1. orthorhombic HfNi3Pt3Zn3Zr2 (space group Imm2, orthorhombic): PBEsol density of states N(E) averaged over approximately EF ± 0.4 eV 0.632 states/eV per atom, largest normal-mode wavenumber at the simulation cell's Brillouin-zone center 215.7 cm⁻¹